{"formula": "InSn", "sg": "C2/m", "case": "(010) surface, d_slab = 8.5 Å", "xc": "GGA-PBEsol", "E_surf [J m-2]": 0.52}
{"formula": "CdSe", "sg": "Fm-3m", "case": "(110) surface, 4.0 Å film", "xc": "GGA-PBE", "remark": "doubtful: it includes the strain energy of another functional's geometry", "E_surf [J m-2]": 0.26}